Computed values

Formula, Space group, Functional, Result
VNbMnO₆, P1, SevenNet-l3i5 (machine-learned potential), shear modulus (Hill average) 20.92 GPa; Young's modulus (Hill average) 51.33 GPa; Poisson's ratio (Hill average) 0.227; longitudinal speed of sound in a polycrystal 4.026 km/s; transverse speed of sound in a polycrystal 2.393 km/s; elastic Debye temperature 320.7 K
SrSb3, C2/m, DFT-HSE06, volume 33.8 Å³/atom